α-cristobalite SiO2(101) slab bearing 4.9 single silanols (≡Si-OH) per square nanometer of surface, band of the O-H stretch of OH bonded to Hf and Si (one mode per cell) at the reacting site after the step Hf-O-H* + SiMe3(NMe2) → Hf-O-SiMe3* + HNMe2 (earlier: HfCl4 binds at O-H and loses Cl as HCl, then H2O replaces the grafted group's Cl with OH, releasing HCl (three times)), cell area 1.6 nm² by r2SCAN+rVV10 (remark: the product may have lower forms) → mean bond distance of the stretching bonds 0.968 angstrom, Cartesian interatomic force constant along the bond 46.7 eV/Å²